Formula  Space group  Case  Theory  Mean interatomic distance between titanium and its 5 nearest neighbouring atoms [Å]  Mean interatomic distance between niobium and its 5 nearest neighbouring atoms [Å]
C3 Nb1 Ti1 W2  P2/m  2 + 2 superlattice  r2SCAN  2.161  2.201